With MS2, we obtain for RbKAuP (space group P21/m) a CBM effective mass of 0.28 m_0.
Calculations on K3NaSe2 (space group P-4m2) with PBEsol yield a CBM effective mass of 0.30 m_0.
Calculations on Ag2InGaF6 (space group C2/m) with PBEsol (remark: doubtful: two programs disagree under PBEsol) yield a CBM effective mass of 0.74 m_0.
Calculations on Li3Nb2BiO9 (space group P-3m1) with vdW-DF3-opt1 yield a CBM effective mass of 0.42 m_0.
With PBEsol, we obtain for SrCF (space group C2/m) a CBM effective mass of 0.88 m_0.
With HSE06, we obtain for LiCaCl3 (space group R3c) a CBM effective mass of 0.43 m_0.
Calculations on Zn4As2IBr (space group I-4) with vdW-DF-C09 yield a CBM effective mass of 0.10 m_0.
Calculations on Ba4H4AtCl3 (space group I4mm) with SCAN+rVV10 yield a CBM effective mass of 0.54 m_0.
With r²SCAN, we obtain for CsScSSe (space group R3m) a CBM effective mass of 0.64 m_0.
Calculations on AcAgOSe (space group P4/nmm) with HLE17 yield a CBM effective mass of 0.28 m_0.
With PBEsol, we obtain for Ba4CdTe5 (space group I4/mmm) a CBM effective mass of 0.25 m_0.
With HSE12s, we obtain for Ge4SSeTe2 (space group R3m) a CBM effective mass of 0.24 m_0.